formula, symmetry, functional, remark, DOS within ~0.2 eV of E_F [states/eV per atom], spin polarisation in the vicinity of the Fermi level [%]
cubic Ba2ErSbO6, Fm-3m, hybrid DFT (HSE06), "doubtful: the run may have ended in a false, metastable or unconverged electronic or spin state", 0.663, -100